formula & symmetry & case & method & result \\
\hline
monoclinic cobalt iridium palladium boride (Co₁₃Ir₂Pd₂B₂) & P2/m & double counting: fixed, bands: pbesol, kelvin: 600 & PBEsol+DMFT at 600 K with a fixed double counting, paramagnetic & paramagnet's gap by DMFT 0.0 eV; mass enhancement by DMFT 3.27; electronic heat capacity coefficient γ by DMFT, per formula unit 509.6 mJ/(mol K²); paramagnet's largest lasting local moment along one axis by DMFT 1.30 μB; largest instantaneous local moment along one axis by DMFT 1.77 μB \\
Heusler Co₂TiSn & Fm3̄m & double counting: fixed, bands: r2scan, kelvin: 600 & r2SCAN+DMFT at 600 K with a fixed double counting, paramagnetic & paramagnet's gap by DMFT 0.0 eV; paramagnet's largest lasting local moment along one axis by DMFT 0.46 μB; largest instantaneous local moment along one axis by DMFT 1.56 μB \\